Calculated properties

crystal & space group & functional & crystal density [g/cc] & formation energy with respect to competing phases [meV/atom] & density of states at the Fermi energy [per eV per atom] \\
\hline
tetragonal In₂₂O₃₂SnZn & P4̄2m, No. 111 & DFT (PBEsol) & 6.79 & 83 & 0.13 \\
tetragonal CdHgTi₃ & I4mm, No. 107 & DFT (PBEsol) & 8.56 & 54 & 0.78 \\